First-principles data

sodium scandium indium chloride NaScIn2Cl6 (space group R3), neutral Sc(In) (site 1 of 2), cell size N_atoms = 30 by r2SCAN meta-GGA (remark: doubtful: the cells may be in different spin or electronic states, so their differences needn't come from the stated change) → net spin magnetization integrated over the cell 0.000 μB, maximum site-projected spin moment 0.483 μB
Ca6HfSe8 (space group Fm-3m) by GGA-PBEsol → highest Γ-point phonon frequency of the simulation cell 262.3 cm^-1, Poisson's ratio (Voigt–Reuss–Hill average) 0.231, longitudinal sound speed in the polycrystalline material 4.413 km/s, polycrystalline transverse sound velocity 2.611 km/s, Debye characteristic temperature from elastic data 289.3 K
scandium aluminum nitride ScAl2N3 (space group P3m1) by GGA-PBEsol → unit-cell parameter a 3.235 Å, lattice constant c 15.42 Å
Ti-Ta-Ru-Cu compound Ti2Ta2Ru3Cu (space group R3m), (11-20) surface, 10.9-Å-thick slab by r2SCAN+D3(BJ)-ATM (remark: doubtful: it includes the strain energy of another functional's geometry) → surface energy 2.50 J/m2
Fe5O8 (space group C2/m), (100) surface, 9.5 Å film by HSE06 hybrid DFT (remark: doubtful: this k-mesh is coarse for a metal) → ionisation energy 5.21 eV
strontium bismuth arsenide SrBiAs (space group Cmcm), (001) surface, 4.3-Å-thick slab by HSE06 hybrid DFT → workfunction 4.12 eV
Cu2AlFeS4 (space group I-4) by N12 (remark: doubtful) → excess enthalpy over a mechanical mixture of I-42d CuAlS2 and I-42d CuFeS2 45.60 meV per atom
cotunnite-type MnF2 (space group Pnma) by r2SCAN+rVV10 (remark: not the ground state) → net magnetization 1.67 μB per atom
Sc5Co (space group C2/m), (100) surface, 10.1 Å film by GGA-PBEsol → calculated band gap 0.00 eV
strontium oxide SrO3 (space group Aea2) by LAK → calculated band gap 2.81 eV
magnesium titanium carbide MgTi2C (space group R-3m), (11-20) surface, 6.1-Å-thick slab by AM05 (remark: doubtful: it includes the strain energy of another functional's geometry) → surface energy 2.35 J/m2
Sc-Au-Ga compound ScAuGa (space group Pnma) by GGA-PBEsol → volume 17.9 Å³/atom
Mg3V2O8 (space group Cmce), Na substituting for Mg (site 2 of 2), 1 in 6 by EV93 → net spin magnetization integrated over the cell 1 μB, maximum site-projected spin moment 0.195 μB
copper germanide Cu3Ge (space group I4/mmm) by r2SCAN+SOC → density of states within about 0.2 eV of the Fermi energy 0.244 states/eV per atom, average Fermi velocity 8.929 10⁵ m/s
Mg-Zr-Fe-Rh compound Mg2ZrFeRh4 (space group P4/mmm), In(Mg) (site 2 of 2), substituted fraction x = 1/8 by GGA-PBEsol → density of states within about 0.4 eV of the Fermi energy 0.407 states/eV per atom, spin polarization around the Fermi energy -29.81 %, net spin magnetization integrated over the cell 17.2 μB, maximum site-projected spin moment 3.277 μB
barium lanthanum tantalum oxide Ba2LaTaO6 (space group C2/m) by HSE06 hybrid DFT → volume 16.1 Å³/atom
PdCo3SiGe3 (space group Cm), Cu(Pd), substituted fraction x = 1/4 by HSE06 hybrid DFT (remark: doubtful: it includes the strain energy of another functional's geometry) → ΔE_sub 1.06 eV
Fe-Pt-Ni compound Fe2PtNi (space group I-4m2) by PET-OMat-S (machine-learned potential) → bulk elastic modulus 177 GPa
SiS2 (space group Pna21), (110) surface, 13.9-Å-thick slab by HSE06 hybrid DFT → CBM depth below vacuum 4.88 eV
Li2BrI (space group Cm), Cl substituting for Br (site 1 of 2), 1 in 12 by MACE-MPA-0 (machine-learned potential) → ΔE_sub -0.43 eV
strontium rhodium silver antimonide Sr2Rh3AgSb4 (space group P-4m2), neutral V(Sr), cell size N_atoms = 30 by HSE06 hybrid DFT → density of states within about 0.4 eV of the Fermi energy 0.451 states/eV per atom
ordered In0.75Al0.25As (space group Pm), Cd(Al) (site 1 of 2), substituted fraction x = 1/4 by HSE06 hybrid DFT (remark: doubtful: it includes the strain energy of another functional's geometry) → ΔE_sub 1.59 eV
titanium molybdenum carbide TiMoC (space group R3m), neutral V(C) (site 2 of 2), 24-atom supercell, referenced to the pure elements by DFT-LDA (remark: doubtful: it includes the strain energy of another functional's geometry) → E_f 2.21 eV
Fe-Rh-Au compound Fe2RhAu (space group I4/mmm), (100) surface, 5.7-Å-thick slab by AM05 (remark: doubtful: it includes the strain energy of another functional's geometry) → surface energy 2.39 J/m2
In2SeS (space group Imm2), sheet, 2 layers by r2SCAN+D3(BJ) → electron band mass 0.20 mₑ
Zr-Fe-Co compound Zr5Fe4Co (space group P4/mmm) by r2SCAN meta-GGA → formation energy from the elements -0.09 eV/atom
WC-type RuB, W(Ru), substituted fraction x = 1/18 by GGA-PBEsol → ΔE_sub 0.98 eV
beryllium zinc selenide BeZn3Se4 (space group R3m), (11-20) surface, 3.9-Å-thick slab by HSE06 hybrid DFT → calculated band gap 3.74 eV
Pd2AuSn (space group P4/mmm), Cd substituting for Sn, 1 in 8 by HSE06 hybrid DFT → density of states within about 0.4 eV of the Fermi energy 0.346 states/eV per atom
Y-Zr-Zn compound YZr2Zn9 (space group R-3m) by HSE06 hybrid DFT (remark: doubtful: it includes the strain energy of another functional's geometry) → formation energy from the elements -0.31 eV/atom
LuCoO3 perovskite, (100) surface, 5.4-Å-thick slab by GGA-PBEsol → CBM depth below vacuum 4.51 eV
TiOCl (space group Pmmn), ultrathin sheet, 1 layer thick by r2SCAN+D3(BJ) → mean distance to the closest neighbouring atom 2.139 Å, thickness d from the bottommost to the topmost atom 4.952 Å, unit-cell parameter a 3.244 Å, lattice parameter b 4.000 Å